| Compound | Symmetry | Method | Work function [eV] |
|---|---|---|---|
| Ca₃YO₄(105) slab | I4/mmm | PBEsol | 2.76 |